Calculations on Cd3SSe2(100) (space group No. 119) (8.6 Å film) with HSE06@PBE yield a calculated minimum direct band gap of 2.206 eV.

With PBE, we obtain for In3Ga2P3As2(010) (space group No. 8) (8.3 Å film) an E_vac − E_CBM of 3.9 eV.

As measured, Ag2S (α, P21/c) has a band gap of 0.9 eV (bulk, approximate value). With HSEsol, we obtain for Ag2S (space group Pn-3m) a calculated band gap of 2.5 eV.

With r2SCAN, we obtain for NiSi (space group Pmmn) (under +0.75% of biaxial strain in the (001) plane) an average DOS within approximately ±0.4 eV of the Fermi level of 0.268 states/eV per atom.